Calculated properties

compound & space group & method & E_form [eV per atom] \\
\hline
triclinic CaGe2O5 & - & r2SCAN & -2.28 \\
CuSbP2Se6 & No. 148 & r2SCAN+rVV10 & -0.17 \\
Rb3PdO2 & No. 58 & r2SCAN & -0.97 \\
gadolinium indate & No. 62 & r2SCAN & -2.77 \\
CaRh2B2 & No. 70 & r2SCAN & -0.70 \\
Ag2CdO4 & No. 141 & r2SCAN & -0.35 \\
ZnGaAsS & No. 160 & r2SCAN & -0.68 \\
NiHfCl6 & No. 163 & r2SCAN+rVV10 & -1.78 \\
CsMnH3 & No. 194 & r2SCAN & -0.19 \\
stannite CuZn2InS4 & No. 121 & r2SCAN+rVV10 & -0.80 \\
LiSnP & No. 186 & r2SCAN & -0.38 \\
ZrCoBi & F-43m & r2SCAN+rVV10 & -0.43 \\